SrCd2Al3 [#191]
functional: GGA-PBEsol
elastic constant C33: 100.4 GPa
elastic constant C44: 19.34 GPa
Drude plasma energy (mean over directions): 6.371 eV
Drude plasma energy (in the basal plane): 6.244 eV
Drude plasma energy (along c): 6.618 eV
resistivity times mean free path, ρλ (mean over directions): 11.11 10⁻¹⁶ Ω m²

MgLa2GaN [#123]
functional: GGA-PBEsol
elastic constant C33: 106.3 GPa
elastic constant C44: 55.01 GPa
Poisson's ratio (Hill average): 0.243
longitudinal speed of sound in a polycrystal: 4.855 km/s
transverse speed of sound in a polycrystal: 2.829 km/s
elastic Debye temperature: 333.3 K

PtAg8 [#139]
functional: GGA-PBEsol
elastic constant C33: 163.0 GPa
elastic constant C44: 62.65 GPa
Poisson's ratio (Hill average): 0.359
longitudinal speed of sound in a polycrystal: 3.977 km/s
transverse speed of sound in a polycrystal: 1.866 km/s
elastic Debye temperature: 246.2 K

Pt9Al2Sn [#164]
functional: HSE06 hybrid DFT
elastic constant C33: 368.4 GPa
elastic constant C44: 82.30 GPa
Poisson's ratio (Hill average): 0.338
longitudinal speed of sound in a polycrystal: 4.510 km/s
transverse speed of sound in a polycrystal: 2.231 km/s
elastic Debye temperature: 301.5 K

HfZnIn2 [#123]
functional: GGA-PBEsol
elastic constant C33: 162.2 GPa
elastic constant C44: 54.28 GPa
Poisson's ratio (Hill average): 0.272
longitudinal speed of sound in a polycrystal: 4.036 km/s
transverse speed of sound in a polycrystal: 2.257 km/s
elastic Debye temperature: 278.9 K

BaPdBiO6 [#149]
functional: GGA-PBEsol
elastic constant C33: 91.41 GPa
elastic constant C44: 31.53 GPa
Poisson's ratio (Hill average): 0.345
longitudinal speed of sound in a polycrystal: 4.410 km/s
transverse speed of sound in a polycrystal: 2.146 km/s
elastic Debye temperature: 284.6 K

InAl2P2Sb [P3m1]
functional: GGA-PBEsol
elastic constant C33: 127.4 GPa
elastic constant C44: 22.76 GPa
Poisson's ratio (Hill average): 0.319
Vickers hardness (empirical estimate): 3.886 GPa
longitudinal speed of sound in a polycrystal: 4.926 km/s
transverse speed of sound in a polycrystal: 2.542 km/s

TaPd6Sn [#123]
functional: GGA-PBEsol
elastic constant C33: 275.2 GPa
elastic constant C44: 87.70 GPa
Poisson's ratio (Hill average): 0.322
longitudinal speed of sound in a polycrystal: 4.927 km/s
transverse speed of sound in a polycrystal: 2.526 km/s
elastic Debye temperature: 339.0 K

SrAg2Al3 [#191]
functional: GGA-PBEsol
elastic constant C33: 162.2 GPa
elastic constant C44: 51.30 GPa
Poisson's ratio (Hill average): 0.239
longitudinal speed of sound in a polycrystal: 5.120 km/s
transverse speed of sound in a polycrystal: 2.997 km/s
elastic Debye temperature: 365.9 K

Zr4TiZn [P4/mmm]
functional: GGA-PBEsol
elastic constant C33: 130.7 GPa
elastic constant C44: 45.30 GPa
Drude plasma energy (mean over directions): 3.752 eV
Drude plasma energy (in the basal plane): 4.088 eV
Drude plasma energy (along c): 2.970 eV
resistivity times mean free path, ρλ (mean over directions): 11.80 10⁻¹⁶ Ω m²

Zr4PdZn [P4/mmm]
functional: HSE06 hybrid DFT
elastic constant C33: 127.2 GPa
elastic constant C44: 72.48 GPa
Poisson's ratio (Hill average): 0.305
longitudinal speed of sound in a polycrystal: 4.963 km/s
transverse speed of sound in a polycrystal: 2.630 km/s
elastic Debye temperature: 321.2 K

YZrSb [#129]
functional: GGA-PBEsol
elastic constant C33: 169.3 GPa
elastic constant C44: 46.99 GPa
Drude plasma energy (mean over directions): 3.403 eV
Drude plasma energy (in the basal plane): 3.897 eV
Drude plasma energy (along c): 2.086 eV
resistivity times mean free path, ρλ (mean over directions): 14.48 10⁻¹⁶ Ω m²

TaPdTe3S [#156]
functional: rVV10
elastic constant C33: 40.31 GPa
elastic constant C44: 10.67 GPa
Poisson's ratio (Hill average): 0.307

Zr2VC3 [#123]
functional: GGA-PBEsol
elastic constant C33: 542.3 GPa
elastic constant C44: 158.3 GPa
Poisson's ratio (Hill average): 0.216
longitudinal speed of sound in a polycrystal: 8.605 km/s
transverse speed of sound in a polycrystal: 5.178 km/s
elastic Debye temperature: 755.6 K

WNb2C2Si [P63/mmc]
functional: HSE06 hybrid DFT
elastic constant C33: 343.0 GPa
elastic constant C44: 176.1 GPa
Poisson's ratio (Hill average): 0.316
longitudinal speed of sound in a polycrystal: 6.656 km/s
transverse speed of sound in a polycrystal: 3.455 km/s
elastic Debye temperature: 496.3 K

PdCu4 [#87]
functional: GGA-PBEsol
elastic constant C33: 212.6 GPa
elastic constant C44: 83.44 GPa
Poisson's ratio (Hill average): 0.361
longitudinal speed of sound in a polycrystal: 4.985 km/s
transverse speed of sound in a polycrystal: 2.323 km/s
elastic Debye temperature: 339.9 K